Calculated properties

1. B2 N1 P1 (#26), (110) face, slab thickness = 12.5 Å: HLE17 electron affinity 4.9 eV
2. Al1 Ga1 Pd1 (#107), (100) face, slab thickness = 10.0 Å: GGA-PBEsol electronic density of states near the Fermi level (within about 0.2 eV) 0.253 states/eV per atom